wurtzite GaN (P63mc), Ge on Ga's site next to a vacancy of Ga, charge +1, spin 3/2, about C1 symmetry, nucleus: Ga with 4 N at 1.92 to 1.97 Å, 4.77 Å from the atom with the most spin / hybrid DFT (HSE06) (remark: the ground state is unsure; the isotropic part lacks core polarization) / ⁶⁹Ga principal hyperfine coupling constant (smallest in magnitude) -33.8 MHz / middle principal value of A(⁶⁹Ga) by magnitude -34.5 MHz / largest-magnitude principal value of the ⁶⁹Ga hyperfine tensor -34.8 MHz
β-Ga2O3 (C2/m), N on O's site next to a vacancy of Ga, charge +3, spin 1/2, on the Ga site with 4 O at a mean 1.84 Å and the O site with 3 Ga at a mean 1.91 Å, about Cs symmetry, nucleus: Ga with 5 O at 1.89 to 2.04 Å, 3.22 Å from the atom with the most spin / hybrid DFT (HSE06) (remark: the isotropic part lacks core polarization) / ⁶⁹Ga principal hyperfine coupling constant (smallest in magnitude) 8.75 MHz / middle principal value of A(⁶⁹Ga) by magnitude 8.91 MHz / largest-magnitude principal value of the ⁶⁹Ga hyperfine tensor 13.4 MHz
monoclinic IGZO (#10), W-on-In substitution neighboring an In vacancy defect (WIn–VIn), Ga and Zn ordered in rows, charge +2, spin 1, on the In site with 6 O at a mean 2.19 Å and the In site with 6 O at a mean 2.19 Å, about C2 symmetry, nucleus: Ga with 5 O at 1.87 to 2.21 Å, 3.83 Å from the atom with the most spin, mean of 2 alike / hybrid DFT (HSE06) (remark: the isotropic part lacks core polarization) / ⁶⁹Ga principal hyperfine coupling constant (smallest in magnitude) -2.87 MHz / middle principal value of A(⁶⁹Ga) by magnitude -3.31 MHz / largest-magnitude principal value of the ⁶⁹Ga hyperfine tensor -3.56 MHz